First-principles data

Formula  Space group  Case  Method  Remark  Result
A15 Nb$_3$In  -  palladium on the indium site, 1 in 8  DFT-r2SCAN  -  unit-cell parameter a 5.290 Å; ⟨d$_{NN}$⟩ (dopant site, 12-fold coordination) 2.922 Å; change in cell volume per atom -0.927 %
orthorhombic LiMnO$_2$  Fddd  zinc on the lithium site, 1 in 8  r²SCAN+rVV10  -  substitution energy 2.37 eV
tetragonal ordered Mg$_{0.4}$Cd$_{0.6}$S  I$\bar{4}$m2  (1 0 0)-oriented surface, 6.1 Å film  WC  -  surface formation energy 0.59 J/m²
monoclinic B$_2$S$_2$O$_9$  C2  nanosheet, 3 layers  r²SCAN+D3(BJ)  -  cleaving energy 0.22 J/m²
tetragonal La$_2$Rh$_4$ZnGa$_3$  P$\bar{4}$m2  neutral missing gallium atom (5-fold site), 30-atom cell, from the pure elements  SevenNet-l3i5 (machine-learned potential)  -  formation enthalpy 2.00 eV
tetragonal YZnIn$_2$  P4/mmm  neutral missing indium atom, 32-atom cell, from the pure elements  DFT-HSE06  doubtful: it includes the strain energy of another functional's geometry  formation enthalpy 1.69 eV
Sc4PAsSb2  P2/m  Se substituting for As, 1 in 4  DFT-r2SCAN  -  unit-cell parameter a 6.853 Å; lattice constant b 3.956 Å; c 6.984 Å; ⟨d$_{NN}$⟩ (dopant site, 6-fold coordination) 2.792 Å; change in cell volume per atom -0.004 %
GdOs2Si2  I4/mmm  Co substituting for Os, 1 in 10  DFT-PBEsol  -  N(E) within ~0.4 eV of E$_F$ 0.579 states/eV per atom; spin polarization P close to the Fermi level -8.11 %; total magnetic moment per cell 35.18 μ_B; largest single-site spin moment (m$_{max}$) 7.005 μ_B
cubic Mn$_4$Co$_8$PbSb$_3$  Pm$\bar{3}$m  -  DFT-PBEsol  -  net magnetic moment μ 1.44 μB per atom
cubic Sc$_2$PdAg  Fm$\bar{3}$m  (1 1 0)-oriented surface, 9.4 Å film  vdW-DF3-opt2  doubtful: it includes the strain energy of another functional's geometry  surface formation energy 1.34 J/m²
monoclinic Ca$_6$Si$_2$O  P2$_1$/c  cadmium on the calcium site (site 1 of 3), 1 in 24  PBE0  -  computed widest gap in the density of states around E$_F$ 1.113 eV; computed E$_{gap}$ (HOMO-LUMO) 1.113 eV
monoclinic PtPdTe$_4$  C2/m  (1 1 0)-oriented surface, 4.0 Å film  MACE-MPA-0 (machine-learned potential)  -  surface formation energy 0.42 J/m²